{"compound": "GeSe2 glass", "system": "one H2O molecule, at the saddle point of the hop through one cell's limiting aperture, centered 2.05 Å from the closest atom of the undeformed glass, nearest contact H–Se 2.26 Å", "method": "r2SCAN+rVV10", "remark": "a learned potential made the glass; a lower path may be missing", "net Bader charge on the molecule [e]": -0.06, "maximum intramolecular bond length d_max [angstrom]": 0.975, "largest atomic displacement u_max (glass atoms only) [angstrom]": 0.97, "energy cost of deforming the glass [eV]": 0.46}